First-principles data

When trigonal MgZn<sub>4</sub>S<sub>5</sub> (P3m1) is calculated with DFT (r2SCAN) (remark: or more), the hole effective mass in the heaviest direction is 50 m_0. When cubic CdO<sub>2</sub> (Pa-3) is calculated with DFT (r2SCAN), the hole effective mass in the heaviest direction is 1.24 m_0, the vertical energy spacing from the valence band edge to the next band below is 0.00 eV, the minimum splitting between the top two valence bands near the VBM is 0.00 eV and the splitting between the spin-up and spin-down valence band maxima is 0.00 eV. When laurite (RuS<sub>2</sub>) is calculated with DFT (r2SCAN), the hole effective mass in the heaviest direction is 1.82 m_0, the vertical energy spacing from the valence band edge to the next band below is 0.09 eV, the minimum splitting between the top two valence bands near the VBM is 0.00 eV and the splitting between the spin-up and spin-down valence band maxima is 0.00 eV. We ran r2SCAN+rVV10 on Ag2ZnGeSeS3 (Cm) and found that its hole effective mass in the heaviest direction is 8.05 m_0, its vertical energy spacing from the valence band edge to the next band below is 0.14 eV, its minimum splitting between the top two valence bands near the VBM is 0.07 eV and its splitting between the spin-up and spin-down valence band maxima is 0.00 eV.